Simulation summary

diamond cubic silicon in Fd-3m, antimony–vacancy pair (E center), charge -2, spin 1/2, about D3d symmetry, nucleus: Si with 4 Si at 2.36 Å, 3.84 Å from the atom with the most spin, mean of 6 alike by DD-PBE0 on HSE06 geometries (remark: probably depends on the cell's size; sensitive to the k-mesh) → atomic spin population (Voronoi partitioning) 0.002 electrons